Computed values

Crystal & Space group & Method & Remark & Energy of mixing ΔE$_{mix}$ (reference states: V$_3$Sb$_2$ and V$_3$Bi$_2$, both in space group R$\bar{3}$m) [meV/atom] \\
\hline
V$_6$BiSb$_3$ & R3m & LDA & doubtful: the cell and its end members may not have kept one structure & 15.51 \\